r2SCAN ΔSCF on r2SCAN+rVV10 geometries predicts that a surface Si atom (bonded to 3 Si, and to Si of the adsorbate; 0.4 Å below the adsorbate-free surface's top heavy atom; one of 2 alike) beside intact adsorbed SiCl2 on pristine p(2×2)-reconstructed Si(100) with buckled dimers (coverage 0.85 per nm²) (remark: its lab check passed, but had no case like this; at best metastable, as a reacted form is lower) has a Si 2p3/2 BE (vs. E_vac of the adsorbate-free surface, one-point calibration to experiment) of 104.03 eV, an EB(Si 2p3/2) − EB(substrate Si 2p3/2) of -0.22 eV, an initial-state contribution to the Si 2p3/2 core-level shift relative to the substrate peak of -0.18 eV and a ΔBE_final(Si 2p3/2) vs. substrate peak of -0.04 eV.